When tetragonal Sc₅AsP₄ (space group I4/m, No. 87) is calculated with DFT-r2SCAN, the unscreened plasma energy of free electrons is 2.69 eV, the lowest plasmon is 0.64 eV, the width of clear window above plasmon is 0.00 eV, the sunlight absorbed by an opaque piece is 58 %, the daylight through a 10 nm film is 32 % and the width of hyperbolic range is 0.00 eV.
When orthorhombic OsMn₂BiO₈ (space group Cmmm, No. 65) is calculated with r2SCAN+U, the mean Bader charge (Bi) is 2.40 e, the mean Bader charge (Mn) is 1.84 e, the mean Bader charge (Os) is 2.52 e and the mean Bader charge (O) is -1.08 e.
When monoclinic C₂H₅ClN₆PbS (space group P2₁/c, No. 14) is calculated with r2SCAN with spin–orbit coupling, the r2SCAN gap with the coupling is 3.12 eV.
We ran DFT-r2SCAN on orthorhombic ReK₂N₃ (space group Cmcm, No. 63) and found that its mean electron effective mass is 0.48 m_e.
We ran DFT-r2SCAN on the 193Ir Mössbauer effect in tetragonal PdIrLaSb₂ (space group P4/nmm, No. 129) and found that its isomer shift against Ir metal (Ir) is -0.03 mm/s.
We ran DFT-r2SCAN on monoclinic CuIr₂Mg₈ (space group C2/m, No. 12) and found that its states at the Fermi level is 0.34 per eV per atom.
We ran DFT-r2SCAN on orthorhombic Al₄CuPtY₂ (space group Amm2, No. 38) and found that its calculated band gap with spin-orbit coupling is 0.00 eV.
We ran DFT-r2SCAN on tetragonal Al₂Ir₂CoVTi₂ (space group P4̄m2, No. 115) and found that its calculated whole band gap of the insulating spin is 0.45 eV.
We ran DFT-r2SCAN on tetragonal AgIrCa₂C (space group P4/mmm, No. 123) and found that its reflectance (450 nm) is 40 %, its reflectance (550 nm) is 40 %, its reflectance (633 nm) is 42 % and its reflectance (650 nm) is 47 %.
When trigonal Ga₆IrSr₂ (space group P3̄m1, No. 164) is calculated with DFT-r2SCAN, the unscreened plasma energy of free electrons is 3.81 eV, the least unscreened plasma energy over polarisations is 3.74 eV, the lowest plasmon is 13.44 eV, the plasmonic quality −ε1/ε2 at 633 nm is 0.53, the sunlight absorbed by an opaque piece is 35 % and the daylight through a 10 nm film is 25 %.
We ran DFT-r2SCAN on monoclinic In₆Pt₃Sr (space group P2₁/m, No. 11) and found that its plasma frequency is 4.03 eV, its rms Fermi velocity is 5.94 ×10⁵ m/s, its resistivity times mean free path is 19.1 ×10⁻¹⁶ Ω m², its lowest plasma frequency is 3.29 eV, its highest plasma frequency is 5.12 eV and its resistivity times mean free path along best axis is 12.2 ×10⁻¹⁶ Ω m².
We ran DFT-r2SCAN on tetragonal ZnNi₄Co (space group P4/mmm, No. 123) and found that its quadrupole coupling size (Zn) is 7.60 MHz and its highest NQR line (Zn) is 2.28 MHz.
When hexagonal GaCo₃Mg₂ (space group P6₃/mmc, No. 194) is calculated with DFT-r2SCAN, the volume is 13.9 Å³/atom.
We ran DFT-r2SCAN on orthorhombic IrCo₃ (space group Pmmn, No. 59) and found that its unscreened plasma energy of free electrons is 5.33 eV, its least unscreened plasma energy over polarisations is 4.91 eV, its plasmonic quality −ε1/ε2 at 633 nm is 0.07, its sunlight absorbed by an opaque piece is 34 %, its daylight through a 10 nm film is 10 % and its width of hyperbolic range is 0.00 eV.
We ran DFT-r2SCAN on TiIrAu (space group Cmcm) and found that its nearest neighbours (Ti–Ir) is 2.64 Å and its nearest neighbours (Au–Au) is 2.74 Å.
We ran r2SCAN+rVV10 on Rb2BiNpSe4 (space group P2/m) and found that its largest spin moment within a sphere is 3.74 μB.